Computed values

bare TiN(100), reaction [C4H12NSi]* + Mo(NtBu)2(NMe2)2 → NMe2* + [C4H12NSi]Mo(NtBu)2(NMe2)* (Mo(NtBu)2(NMe2)2 = bis(tert-butylimido)bis(dimethylamido)molybdenum) at a full inhibitor layer of bis(dimethylamino)dimethylsilane (bound by SiMe2(NMe2)2 → SiC4H12N* + C2H6N*; 1.1 per nm²), 1.78 nm² cell
functional: r2SCAN+rVV10
remark: not checked against measurements; its electronic state is in doubt
energy of the transition state with respect to the separated reactants: 1.93 eV
surface reaction barrier starting from the adsorbed state: 2.83 eV

W(110) (clean surface), reaction [C2H3O2]* + HfCpCl3 → Cl* + [C2H3O2]Hf(C5H5)Cl2* (HfCpCl3 = trichloro(cyclopentadienyl)hafnium) at a full inhibitor layer of acetic acid (bound by AcOH → C2H3O2* + ½ H2; 7.4 per nm²), less one molecule per cell,, 1.48 nm² cell
functional: rev-vdW-DF2//r2SCAN+rVV10
remark: not checked against measurements; an unconfirmed saddle
energy of the transition state with respect to the separated reactants: 2.08 eV
surface reaction barrier starting from the adsorbed state: 2.44 eV

Cu₂O(100) surface bearing 5.6 bridging OH groups per nm², representing the native oxide of copper, reaction HfCl4 → HfCl3* + Cl* at a full inhibitor layer of butylphosphonic acid (bound by BuPO3H2 + OH* → PC4H10O3* + H2O; 5.6 per nm²), 1.43 nm² cell
functional: rev-vdW-DF2//r2SCAN+rVV10
remark: not checked against measurements; a surface atom is drawn up, over an unknown barrier; from a constrained structure, not a true saddle
energy of the transition state with respect to the separated reactants: 5.91 eV
surface reaction barrier starting from the adsorbed state: 6.18 eV
transition-state energy difference between the inhibited and uninhibited surfaces (inhibited − uninhibited, each at its best site): 6.72 eV

Cu(111) (clean surface), reaction Mo(cht)(CO)3 → C10H7MoO3* + H* (by C-H scission; Mo(cht)(CO)3 = tricarbonyl(cycloheptatriene)molybdenum), 0.88 nm² cell
functional: RPBE//r2SCAN+rVV10
remark: r2SCAN+rVV10 missed its lab check on barriers; crowded by its periodic images
energy of the transition state with respect to the separated reactants: 2.36 eV

amorphous SiO₂ with 4.1 OH/nm², reaction [C4H10O3P]* + Ru(PhEt)(Et-chd) → [C4H10O3P]Ru(PhEt)* + Et-chd (Ru(PhEt)(Et-chd) = (1-ethyl-1,4-cyclohexadiene)(ethylbenzene)ruthenium) at a full inhibitor layer of butylphosphonic acid (bound by BuPO3H2 + OH* → PC4H10O3* + H2O; 3.4 per nm²), less one molecule per cell,, 1.45 nm² cell
functional: optB88-vdW//r2SCAN+rVV10
remark: not checked against measurements; from a constrained structure, not a true saddle; one patch of a glass that a learned potential made; the constraint may raise the top; the products lie above the transition state; the slab has a lower form
energy of the transition state with respect to the separated reactants: 0.94 eV

amorphous Al₂O₃ with 7.2 OH/nm², reaction [C6H4N3]* + MoO2Cl2 → Cl* + [C6H4N3]MoO2Cl at a full inhibitor layer of benzotriazole (bound by benzotriazole + OH* → C6H4N3* + H2O; 3.6 per nm²), less one molecule per cell,, 1.11 nm² cell
functional: rev-vdW-DF2//r2SCAN+rVV10
remark: not checked against measurements; from a constrained structure, not a true saddle; one patch of a glass that a learned potential made; the slab has a lower form
energy of the transition state with respect to the separated reactants: 0.56 eV
surface reaction barrier starting from the adsorbed state: 1.75 eV

amorphous HfO₂ with 6.7 OH/nm², reaction Hf(NMe2)4 → HfC8H24N4(H)* (in which the surface's O-H bond parts, with what it took from the surface in brackets; Hf(NMe2)4 = tetrakis(dimethylamido)hafnium) at a full inhibitor layer of aniline (bound by aniline + OH* → C6H6N* + H2O; 4.2 per nm²), less one molecule per cell,, 1.19 nm² cell
functional: rev-vdW-DF2//r2SCAN+rVV10
remark: not checked against measurements; from a constrained structure, not a true saddle; one patch of a glass that a learned potential made
energy of the transition state with respect to the separated reactants: -0.62 eV
surface reaction barrier starting from the adsorbed state: 0.12 eV
transition-state energy difference between the inhibited and uninhibited surfaces (inhibited − uninhibited, each at its best site): 1.25 eV

amorphous Si₃N₄, surface groups: 4.3 NH₂/nm² + 4.3 NH/nm², reaction FC6H4NH2 → C6H5FN* + H* (by N-H scission, opening one of the surface's Si-N bonds), 1.16 nm² cell
functional: rev-vdW-DF2//r2SCAN+rVV10
remark: r2SCAN+rVV10 missed its lab check on barriers; a lower path may exist; its edge-sharing tetrahedra may be unusually reactive; one patch of a glass that a learned potential made; the slab has a lower form
energy of the transition state with respect to the separated reactants: 0.69 eV

bare Mo(110), reaction [C4H9S]* + Mo(MeCp)(CO)2(NO) → [C4H9S]Mo(MeCp)(CO)(NO)* + CO (Mo(MeCp)(CO)2(NO) = dicarbonyl(methylcyclopentadienyl)(nitrosyl)molybdenum) at a full inhibitor layer of butanethiol (bound by BuSH → C4H9S* + ½ H2; 5.9 per nm²), 1.54 nm² cell
functional: r2SCAN+rVV10
remark: not checked against measurements; from a constrained structure, not a true saddle
energy of the transition state with respect to the separated reactants: 4.91 eV
surface reaction barrier starting from the adsorbed state: 5.36 eV

Ru(0001) (clean surface), reaction Ru(dmbd)(CO)3 → C9H9O3Ru* + H* (by C-H scission; Ru(dmbd)(CO)3 = tricarbonyl(2,3-dimethylbutadiene)ruthenium) at a full inhibitor layer of pyridine (bound by pyridine → pyridine*; 2.5 per nm²), 1.57 nm² cell
functional: rev-vdW-DF2//r2SCAN+rVV10
remark: not checked against measurements
energy of the transition state with respect to the separated reactants: 1.45 eV
surface reaction barrier starting from the adsorbed state: 2.06 eV
transition-state energy difference between the inhibited and uninhibited surfaces (inhibited − uninhibited, each at its best site): 4.63 eV
final-state energy with products adsorbed, relative to reactants at infinite separation: 0.88 eV

amorphous WO₃ slab with a surface OH density of 4.1 per nm², modeling the native oxide on tungsten, reaction [C2H3O2]* + Hf(NMe2)4 → NMe2* + [C2H3O2]Hf(NMe2)3 (Hf(NMe2)4 = tetrakis(dimethylamido)hafnium) at a full inhibitor layer of acetic acid (bound by AcOH + OH* → C2H3O2* + H2O; 3.4 per nm²), less one molecule per cell,, 1.46 nm² cell
functional: HSE06-D3(BJ)//r2SCAN+rVV10
remark: not checked against measurements; from a constrained structure, not a true saddle; its electronic state is in doubt; may be too low, as electrons probably enter the slab's coarsely sampled conduction band; one patch of a glass that a learned potential made
energy of the transition state with respect to the separated reactants: 0.59 eV
surface reaction barrier starting from the adsorbed state: 2.04 eV

AlN(0001) with 75% of the surface Al atoms bearing NH₂ and 25% bearing NH₃, reaction N-H* + MoO2Cl2 → N-MoO2Cl* + HCl, 1.00 nm² cell
functional: HSE06-D3(BJ)//r2SCAN+rVV10
remark: r2SCAN+rVV10 missed its lab check on barriers; a higher saddle may lie on the way; a lower path may exist; other bonds change too; the polar slab has an unscreened field; the saddle may be that of another motion
energy of the transition state with respect to the separated reactants: -0.33 eV

hydrogenated amorphous silicon carbonitride (SiCN:H) with 39% H (modelled as Si36N22C28H54), reaction Si-H + HCl → Si-Cl + H2 of one molecule with one Si-H bond, at one 1.5 Å bond picked as typical, with the attacked Si bonded to 1 H, 1 N and 2 C, and the leaving H to 1 Si
functional: PBE0-D3(BJ) on r2SCAN+rVV10 geometries
remark: barely checked against measurements; the glass is a bond-switching model; probably about 0.2 eV too low, to judge by coupled cluster on molecules
E(TS) − E(free molecule) − E(empty glass): 0.99 eV
Ea (from the molecule's lowest state next to the bond): 1.44 eV

hydroxylated monoclinic ZrO₂ (1̄11) surface with a bridging OH density of 4.5 nm⁻², reaction O-H* + Zr(NMe2)4 → O-Zr(NMe2)3* + HNMe2 (Zr(NMe2)4 = tetrakis(dimethylamido)zirconium) at a full inhibitor layer of acetic acid (bound by AcOH + OH* → C2H3O2* + H2O; 4.5 per nm²), less one molecule per cell,, 1.33 nm² cell
functional: ωB97M-V//r2SCAN+rVV10
remark: not checked against measurements; an unconfirmed saddle
energy of the transition state with respect to the separated reactants: -1.15 eV
surface reaction barrier starting from the adsorbed state: 0.08 eV
transition-state energy difference between the inhibited and uninhibited surfaces (inhibited − uninhibited, each at its best site): 1.56 eV

wz-CoO(0001) with 5.7 bridging OH nm⁻², as a model of the native oxide on cobalt, reaction [C5H7O2]* + HfCl4 → Cl* + [C5H7O2]HfCl3* at a full inhibitor layer of acetylacetone (enol) (bound by Hacac + OH* → C5H7O2* + H2O; 2.8 per nm²), 1.40 nm² cell
functional: rev-vdW-DF2//r2SCAN+rVV10
remark: not checked against measurements; from a constrained structure, not a true saddle; this method nearly closes the oxide's gap
energy of the transition state with respect to the separated reactants: -1.24 eV
surface reaction barrier starting from the adsorbed state: 0.65 eV

amorphous Ta₂O₅ with 4.7 OH/nm², reaction Ru(tmm)(CO)3 → Ru(tmm)(CO)2* + CO (Ru(tmm)(CO)3 = tricarbonyl(trimethylenemethane)ruthenium) at a full inhibitor layer of bis(dimethylamino)dimethylsilane (bound by SiMe2(NMe2)2 + H* → SiC4H12N* + C2H7N; 3.1 per nm²), 1.27 nm² cell
functional: HSE06-D3(BJ)//r2SCAN+rVV10
remark: not checked against measurements; from a constrained structure, not a true saddle; one patch of a glass that a learned potential made; the slab has a lower form
energy of the transition state with respect to the separated reactants: 4.10 eV
surface reaction barrier starting from the adsorbed state: 4.54 eV
transition-state energy difference between the inhibited and uninhibited surfaces (inhibited − uninhibited, each at its best site): 3.45 eV

OSG (SiCOH) with two methyl groups per three Si atoms (modeled as Si₂₇C₁₈O₄₅H₅₄), reaction Si-O + H2O → Si-OH + H-O of one molecule with one Si-O bond, at one 1.63 Å bond picked for a low transition state, with the attacked Si bonded to 4 O, and the leaving O to 2 Si at an angle of 126° to the bond
functional: rev-vdW-DF2 on r2SCAN+rVV10 geometries
remark: barely checked against measurements; the glass is a bond-switching model; probably about 0.2 eV too low, to judge by coupled cluster on molecules
E(TS) − E(free molecule) − E(empty glass): 0.86 eV
Ea (from the molecule's lowest state next to the bond): 1.28 eV